Compound & Space group & Theory & Result \\
\hline
CeCm3(PO4)4 & Cm & r2SCAN+U & average net Bader charge per Ce atom 2.28 e; mean net Bader charge per curium atom 2.26 e; average net Bader charge per P atom 3.88 e; average net Bader charge per O atom -1.54 e \\
ordered Hf0.5Zr0.5Bi2 & I422 & r2SCAN+rVV10 & average net Bader charge per Hf atom 1.16 e; average net Bader charge per Zr atom 1.15 e; average net Bader charge per Bi atom -0.58 e \\
Ba2Sr2Zn3 & R-3m & r²SCAN & Js 0.013 T; DOS spin polarization at EF 3 % \\
Ca2Sn & P63/mmc & r²SCAN & Ca-3d N(EF) per eV per Ca atom 0.088; Sn-5s N(EF) per eV per Sn atom 0.001; Sn-5p N(EF) per eV per Sn atom 0.047 \\
BiIn7Sn4 & C2/m & r²SCAN & CIE 1976 lightness 93; CIELAB a* (+ red, − green) -1; CIE b* -2; CIELAB chroma 2 \\
As2CeMnO8 & I-4m2 & r2SCAN+U shifted to the HSE06 gap & zero-frequency electronic refractive index 1.99; optical dielectric constant 3.96; real refractive index (589 nm) 2.09; Δn (long-wavelength limit) 0.104; birefringence (λ = 589 nm) 0.117; constringence 8.8 \\
TaPd5Al2 & I4/mmm & r²SCAN & CIE 1976 lightness 81; CIELAB a* (+ red, − green) -5; CIE b* 2; CIELAB chroma 6 \\
MnNb3O8 & Cm & HSE06 & computed energy band gap 0.65 eV \\
CuFe8Nb3 & R3m & r²SCAN & K0 156 GPa \\
Rh2SiY & P6_3/mmc & r²SCAN & real part ε1 of the complex permittivity for 633 nm light -3.7; Im(ε) at 633 nm 21 \\
Mn3O16P4V & Pm & r2SCAN+U & effective electron mass in the b direction 1.3 mₑ; me* at 9° from the ab-plane normal 2.8 mₑ; effective mass mn* for electrons 9° away from the a axis 16 mₑ \\
YCu7O12 & Im-3 & r²SCAN & VB1–VB2 splitting in the spin channel of the VBM 0.00 eV \\